Computed values

When the point defect v(Y)[0] in Y2Ir3Ga (P63/mmc) (36 atoms per supercell, pure elements as reference) is calculated with DFT (PBEsol), the defect formation energy is 3.48 eV. We ran r2SCAN meta-GGA on a neutral Al-on-As antisite (site 1 of 7) in InGa4Al2As7 (R3m) (42-atom cell, from the pure elements) (remark: doubtful) and found that its defect formation energy is 2.63 eV. When a neutral La vacancy (site 4 of 5) in MgLa14Bi (P4/mmm) (32-atom cell, from the pure elements) is calculated with MACE-MPA-0 (machine-learned potential), the defect formation energy is 1.52 eV. We ran r2SCAN+SOC on a neutral Ta-on-Ti antisite in Ba2TiTaO6 (Fm-3m) (40-atom cell, from the pure elements) (remark: doubtful) and found that its defect formation energy is 1.67 eV. When the point defect Pt(i)[0] in La2Pt4Al3Si (P-4m2) (30 atoms per supercell, pure elements as reference) is calculated with SCAN+rVV10 (remark: doubtful: it includes the strain energy of another functional's geometry), the defect formation energy is 0.27 eV. When the point defect v(Ta)[0] in CaTaGe (P4/nmm) (24 atoms per supercell, pure elements as reference) is calculated with r2SCAN+SOC (remark: doubtful: it includes the strain energy of another functional's geometry), the defect formation energy is 2.71 eV. We ran r2SCAN+rVV10 on a neutral Ge vacancy in Sr3GeSe4 (Pmn21) (32-atom cell, from the pure elements) (remark: doubtful: the cell, or its vacuum, may be too small for this result) and found that its defect formation energy is 1.31 eV. We ran DFT (PBEsol) on the point defect v(Cd)[0] in Rb2CaCdF6 (Fm-3m) (40 atoms per supercell, pure elements as reference) and found that its defect formation energy is 8.28 eV.